* 6H-silicon carbide (P6_3mc, hexagonal), P63mc (form 2) before relaxation: PBEsol static dielectric constant 10.6; vs lab value: static permittivity = 9.66 (6H)
* KLaZr2O6 (Pmm2, orthorhombic): PBE static dielectric constant 67.0
* antifluorite lithium telluride (Fm-3m, cubic): RPBE+D3 static dielectric constant 8.4
* TlCl (Fm-3m): PBE static dielectric constant 23.7; vs lab value: TlCl (cubic, Pm-3m): static permittivity = 31.9 (at 2 MHz)
* ScLuO3 (P3m1): PBEsol static dielectric constant 21.5
* arsenopyrite iron arsenic sulfide, (100) in-plane biaxial strain of -4.5%, no out-of-plane cell relaxation: PBE (remark: doubtful) static dielectric constant 33.2
* chalcopyrite silver aluminum telluride, +3% [100] uniaxial strain: LDA (remark: doubtful) static dielectric constant 11.0
* MgO (Fm-3m), +4.5% biaxial strain in the (111) plane: PBEsol static dielectric constant 13.0; vs lab value: unstrained MgO (periclase, Fm-3m): static permittivity = 9.8
* BaNa2S2 (P-3m1, trigonal): PBEsol static dielectric constant 9.9
* otavite (cadmium carbonate): PBE static dielectric constant 10.1
* KBBF (KBe2BO3F2) (R32), -2.25% biaxial strain in the (0001) plane, other dimensions held: PBE static dielectric constant 5.1
* vacancy-ordered double perovskite cesium chloroplatinate, (001)-plane biaxial strain: -1.5%: PBEsol static dielectric constant 5.5
* rock salt lithium fluoride, -0.8% [001] uniaxial strain: LDA static dielectric constant 7.8; vs lab value: unstrained LiF (NaCl structure, Fm-3m): static permittivity = 9.3 (single crystal, 298 K)
* germania (I4_1/amd, tetragonal): PBEsol static dielectric constant 11.7; vs lab value: GeO2 (phase not stated): static permittivity = 7.44 (in the basal plane, 298 K, infrared)
* Sr2TiSnO6 (I4/m), on the lattice of Sr2ZrSnO6: PBE static dielectric constant 83.9
* GeSiO4 (Cmmm), +1.5% shear strain between [001] and [010]: LDA static dielectric constant 11.8
* ordered Cs0.5Na0.5Cl (R-3m, rhombohedral), (0001) in-plane biaxial strain of +3%, no out-of-plane cell relaxation: PBE static dielectric constant 10.1
* cadmium chloride (R-3m, rhombohedral), (0001) in-plane biaxial strain of +4.5%, no out-of-plane cell relaxation: PBE+D3(BJ) static dielectric constant 7.6
* MgBe2P2 (P-3m1), -1.6% uniaxial strain along [11-20]: LDA static dielectric constant 16.4
* zirconium silicate (F-43m, cubic): LDA static dielectric constant 4.1; vs lab value: ZrSiO4 (phase not stated): static permittivity = 12.6 (at 1 MHz)
* BaMg2P2 (P-3m1, trigonal), (10-10)-plane biaxial strain: +1.2%: PBE static dielectric constant 17.0
* ordered ZnS0.5Se0.5 (P3m1, trigonal), (0001)-plane biaxial strain: -1.2%: PBEsol static dielectric constant 9.5
* Li4AsH (I4_1/a, tetragonal): PBEsol (remark: doubtful) static dielectric constant 25.0
* K2PdF6 (Fm-3m): PBEsol static dielectric constant 6.6
* matlockite (PbFCl) (P4/nmm), -1.5% biaxial strain in the (001) plane: PBE static dielectric constant 45.7
* ordered Mg0.5Zn0.5O (R-3m, rhombohedral), -1.5% [11-20] uniaxial strain: r2SCAN static dielectric constant 15.5
* cadmium fluoride (Pnma, orthorhombic): PBE static dielectric constant 12.1; vs lab value: CdF2 (fluorite, Fm-3m): static permittivity = 8.33 (298 K)
* B3Al2P5 (C2, monoclinic): PBE static dielectric constant 11.0
* Ti2CO2 (I-4m2, tetragonal), P = 9 GPa: PBEsol (remark: doubtful) static dielectric constant 26.7
* Li2SO4 (Cmcm): PBEsol static dielectric constant 11.1
* Y2ScInN4 (R3m, rhombohedral), (0001)-plane biaxial strain: -4.5%: PBEsol (remark: doubtful) static dielectric constant 54.6
* 2H-tungsten diselenide (P6_3/mmc, hexagonal): LDA static dielectric constant 13.1; vs lab value: static permittivity = 16 (in the basal plane)